[r2SCAN+rVV10] TiN(100) (clean surface), reaction HexSH → C6H13S* + H* (by S-H scission, with the H going to the surface's N; HexSH = hexanethiol), 1.16 nm² periodic slab model: final-state (FS) bond length of the new H–N bond = 1.05 Å